Calculated properties

| crystal | symmetry | method | result |
|---|---|---|---|
| BaMg3(CO3)4 | R32 | DFT-r2SCAN | effective mass of conduction electrons within the a–b plane 2.1 m0; electron effective mass along c 4.2 m0 |
| PaCmO4 | R-3m | DFT-r2SCAN | effective mass of conduction electrons within the a–b plane 3.4 m0; electron effective mass along c 7.6 m0 |
| US2Br2 | C2/m | r2SCAN+rVV10 | electron effective mass at 9° from the normal to the bc plane 9.4 m0; me* (9° from [001]) 35 m0 |
| C11H19NO4 | P1 | r2SCAN+rVV10 | me* at 16° from a 2.3 m0; electron effective mass m* along a direction tilted 21° from the reciprocal axis b* 7.2 m0 |
| Tl3Sm2HoTe6 | No. 12 | r2SCAN+rVV10 | me* along a 0.40 m0; conduction-band effective mass along b 0.42 m0; out-of-plane (⊥ ab) electron effective mass m* 4.6 m0 |
| NaCdMnCl5 | No. 15 | r2SCAN+U+rVV10 | electron effective mass at 3° from [10−1] 0.45 m0; conduction-band effective mass along b 0.55 m0; electron effective mass at 9° from [101] 0.56 m0 |
| SrNb6O16 | No. 38 | DFT-r2SCAN | me* along a 0.33 m0; conduction-band effective mass along b 2.4 m0; electron effective mass along c 2.8 m0 |
| Tl2HI2 | C2/m | r2SCAN+rVV10 | electron effective mass at 6° from [101] 0.35 m0; conduction-band effective mass along b 0.39 m0; electron effective mass at 21° from [10−1] 1.3 m0 |